r²SCAN+rVV10 run on a-SiO2 (4.1 OH/nm²), reaction O-H* + HfCp(NMe2)3 → O-Hf(C5H5)(NMe2)2* + HNMe2 (HfCp(NMe2)3 = (cyclopentadienyl)tris(dimethylamido)hafnium) at a full inhibitor layer of trimethoxy(phenyl)silane (bound by SiPh(OMe)3 + H* → SiC8H11O2* + CH4O; 2.1 per nm²), 1.45 nm² periodic slab model (remark: an unconfirmed saddle; one patch of a glass that a learned potential made; the slab has a lower form) finished: reacting H-N distance at the transition state = 1.04 Å, reacting Hf-O distance at the transition state = 2.97 Å, reacting O-H distance at the transition state = 1.72 Å, reacting Hf-N distance at the transition state = 2.28 Å
HSE06 hybrid DFT run on a Si dangling bond (backed by two Si and one O) near the interface of HfO2 on Si(001), 0.6 Å into the Si from interface 2, the lower (001) face of Si against HfO2, total charge +1, reaction: Si-H + H on an anion → bare Si + H2 (remark: one path at one site in one model; the reactants have a lower arrangement; this method missed its lab check) finished: forward barrier = 1.60 eV, reaction energy (final less initial state) = 1.52 eV
DD-RSH-CAM run on HfZrO4 [P-1], Au on Zr's site, an ordered alloy finished: highest stable charge = 1 e, lowest stable charge = -3 e
harmonic transition-state theory on RPBE//rev-vdW-DF2 run on elementary step B2* → 2B* on the Ru(10-15) surface finished: log10 of the forward rate constant in s⁻¹ (200 °C) = 9.9, log10 of the forward rate constant in s⁻¹ (300 °C) = 10.5, log10 of the forward rate constant in s⁻¹ (400 °C) = 10.9, log10 of the backward rate constant in s⁻¹ (300 °C, per site at unit coverages) = 2.7
ωB97X-D3(BJ) run on exchange reaction TiCl4(g) + Si2H6(g) → TiHCl3(g) + SiH3SiH2Cl(g) finished: Ti-Cl distance (reacting bond in the first reactant) = 2.16 Å, Ti-Cl Mayer bond order (reacting bond in the first reactant) = 1.20, Hirshfeld charge on the Ti in the first reactant = 0.42 e, Si-H distance (reacting bond in the second reactant) = 1.49 Å, Si-H Mayer bond order (reacting bond in the second reactant) = 0.95, Hirshfeld charge on the Si at the reaction site in the second reactant = 0.2 e
r2SCAN meta-GGA run on 4H-SiC [P63mc], Al migration by the interstitial mechanism, path: the lowest for long-range travel within one plane, charge +1 (remark: not checked against measurements) finished: migration barrier = 1.28 eV
HSE06 on r²SCAN geometries run on non-crystalline In-Zn oxide of metal composition In:Zn = 1:5, Zn atom (bonded to 5 O; 3.31 Å from the defect) at interstitial H (charge -1; as H on metal; nearest metals Zn at 1.6 Å, Zn at 1.7 Å, Zn at 2.4 Å, Zn at 2.6 Å and Zn at 3.1 Å) (remark: such values missed their lab check; a learned potential made the glass; usually not the lowest form at this charge) finished: quadrupole coupling C_Q of ⁶⁷Zn = 22.4 MHz
r²SCAN+rVV10 on r²SCAN geometries run on germanium telluride [R3m, #160], brittle cleavage parallel to the (11-20) crystallographic plane, polar rhombohedral structure, cut between atomic planes 2.09 Å apart, with Ge and Te outermost on both sides (remark: not checked against measurements) finished: relaxed work of separation (both faces together, in the 1×1 cell) = 1.006 J/m², rigid work of separation (both faces together, unrelaxed) = 1.404 J/m², peak traction (in rigid separation, estimated at r2SCAN's peak opening) = 8.24 GPa
r²SCAN + Boltzmann transport with a constant mean free path run on N6 Nb5 [P6_3/mcm, #193], structure optimized with r2SCAN (remark: not checked against measurements) finished: transverse orbital magnetoresistance Δρ/ρ (averaged over three axes, with field times mean free path at 100 T nm) = 2.3 %, transverse orbital magnetoresistance Δρ/ρ (averaged over three axes, with field times mean free path at 1000 T nm) = 43 %, longitudinal orbital magnetoresistance Δρ/ρ (averaged over three axes, with field times mean free path at 100 T nm) = 0.93 %, longitudinal orbital magnetoresistance Δρ/ρ (averaged over three axes, with field times mean free path at 1000 T nm) = 16 %
LAK on r²SCAN geometries run on amorphous multicomponent oxide with In, Ga and Zn cations in a mole ratio of 2:1:2, O atom (neighbours Ga at 1.86 Å (which has 4 O), Ga at 1.86 Å (3 O), In at 2.18 Å (6 O); 5.42 Å from the defect) at an O vacancy holding one H (charge 0; as H on metal; the missing O was bonded to 2 In and 2 Zn; nearest metals Zn at 1.9 Å, In at 2.1 Å, In at 2.3 Å, Zn at 2.4 Å and Ga at 2.7 Å) (remark: a learned potential made the glass; it may ionize in a larger cell; this form is never the stable one in HSE06) finished: net s spin on the atom (in its PAW sphere) = 0.007 electrons, net p spin on the atom (in its PAW sphere) = 0.061 electrons
LAK on r²SCAN geometries run on amorphous multicomponent oxide with In, Ga and Zn cations in a mole ratio of 1:3:2, O atom (bonded to 1 In and 2 Zn; 3.33 Å from the defect) at an O vacancy (charge +2; the missing O was bonded to 1 In and 2 Ga; nearest metals Ga at 2.2 Å, In at 2.6 Å, Ga at 3.0 Å, Zn at 3.4 Å and In at 3.5 Å) (remark: such values missed their lab check; a learned potential made the glass; includes a lasting rearrangement of the glass) finished: quadrupole coupling C_Q of ¹⁷O = 5.33 MHz
r²SCAN on r²SCAN+rVV10 geometries run on vacuum-separated ZrO2 (011) slab containing 8 cation planes and constructed from the non-centrosymmetric orthorhombic structure (space group Pca2_1), polar along c, added NH2⁻/H⁺ ion pairs at 1 per 38 Å² cell, anion on the positive face and cation on the negative (remark: not checked against measurements) finished: surface energy (mean of both faces, relative to the crystal and free NH3 at 0 K) = 1.27 J/m2, energy relative to the bulk monoclinic (P21/c) phase and free NH3 at 0 K = 426.3 meV per cation, energy of the crystal that it was cut from relative to the bulk monoclinic (P21/c) phase = 50.0 meV per cation
r2SCAN meta-GGA run on w-Al0.75Sc0.25N:Gd with Gd at 16.7% of cation sites, zero stress, one Al28Sc12Gd8N48 special quasirandom structure (SQS) finished: longitudinal sound speed along c at open circuit = 7.39 km/s
r2SCAN meta-GGA run on CaCu5-type LaCu5 (remark: not checked against measurements; the phonons aren't converged) finished: product ρλ of resistivity and mean free path (constant mean free path, along a) = 13.6 ×10⁻¹⁶ Ω m², product ρλ of resistivity and mean free path (constant mean free path, along c) = 6.64 ×10⁻¹⁶ Ω m², product ρλ of resistivity and mean free path (constant mean free path, averaged over directions) = 10.1 ×10⁻¹⁶ Ω m²
rev-vdW-DF2 run on CH3C(O)CC(CH2)O* + O* -> CH3C(O)CC(CH)O* + OH* on Ir (211) (remark: not checked against measurements) finished: reaction energy (each species adsorbed separately) = -0.02 eV
scalar-relativistic CCSD(T) run on Mo + Rh system (two neutral atoms in free space), ΔE = E_pair − ΣE_atom, lowest electronic state identified (remark: not checked against measurements; less sure, as one determinant describes the pair poorly) finished: interaction energy (1 Å apart) = 185.3 eV, interaction energy (1.8 Å apart) = -0.726 eV, interaction energy (2 Å apart) = -2.224 eV